Calculated properties

Formula, Space group, Method, "Mean free path of electrons at 300 K in r2SCAN, with any correction for spin-orbit coupling [nm]", "Phonon-limited resistivity at 300 K in r2SCAN, with any correction for spin-orbit coupling [μΩ cm]"
Zr2Ge, I4/mcm, "phonons alone in r2SCAN, at 300 K", 8.9, 21.37